DFT results

dissociative attachment of a free electron to H2S (gas phase, products SH⁻ and H) | CCSD(T)//ωB97X-D3(BJ) (remark: not checked against measurements) | 0 K thermochemical threshold energy: 1.59 eV
the gas-phase dissociative electron attachment e⁻ + FeBr → Fe + Br⁻ | PBE0-D3(BJ)//ωB97X-D3(BJ) (remark: not checked against measurements; a ground state's spin is unsure) | 0 K thermochemical threshold energy: -0.16 eV
reaction Hf(O)H(g) + e⁻ → HfH⁺(g) + O⁻(g) + e⁻ | ωB97M-V//ωB97X-D3(BJ) (remark: not checked against measurements; spin-contaminated) | 0 K thermochemical threshold energy: 12.91 eV
gas-phase ion-pair formation e⁻ + SiMe2Ph → SiMePh⁺ + CH3⁻ + e⁻ | ωB97M-V//ωB97X-D3(BJ) (remark: not checked against measurements) | 0 K thermochemical threshold energy: 9.95 eV
the gas-phase dissociative ionization e⁻ + GeHEt → GeEt + H⁺ + 2 e⁻ | r2SCAN-D4//ωB97X-D3(BJ) (remark: not checked against measurements) | 0 K thermochemical threshold energy: 16.44 eV
gas-phase ion-pair formation e⁻ + BH2(iPr) → BH2⁻ + iPr⁺ + e⁻ | CCSD(T)//ωB97X-D3(BJ) (remark: not checked against measurements; a ground state's spin is unsure) | 0 K thermochemical threshold energy: 11.33 eV
the gas-phase dissociative ionization e⁻ + IrFCl2 → IrFCl + Cl⁺ + 2 e⁻ | CCSD(T)//ωB97X-D3(BJ) (remark: not checked against measurements) | 0 K thermochemical threshold energy: 15.33 eV
the gas-phase dissociative electron attachment e⁻ + HfCl2(OMe)2 → HfCl2(OMe)⁻ + OCH3 | r2SCAN-D4//ωB97X-D3(BJ) (remark: not checked against measurements) | 0 K thermochemical threshold energy: 4.30 eV